DFT results

At the HISS level, antisite Zn on the Ga sublattice in InGaZnO₄ in No. 10 (with its cations ordered, net spin 1 μB at charge 0 and 0 μB at charge -1) (remark: such values missed their lab check) shows a vertical luminescence energy for conduction-band electron capture, initial defect charge 0 of 1.59 eV, a vertical absorption energy for exciting an electron from the defect at charge -1 to the conduction band of 3.95 eV, a vertical emission energy for recombination of a valence band hole with the defect in charge state -1 of 0.09 eV and an E_abs for hole photoemission to the valence band from q = 0 (vertical) of 2.45 eV.